Computed values

near-interface O vacancy with added NH, for a-HfO2 on a-In2O3, 5.4 Å into the a-HfO2 from interface 1 by hybrid DFT (HSE06) (remark: one site in one model; shallow levels aren't counted; the passivant doesn't stay bonded at the defect; a nearby site is lower; a lower state of another sort isn't counted; includes a wider rearrangement of the stack) → stable defect charge at EF − EV = 0, with EV that of a-In2O3 4 e, equilibrium defect charge in the n-type limit, EF = EC of amorphous In2O3 0.00 e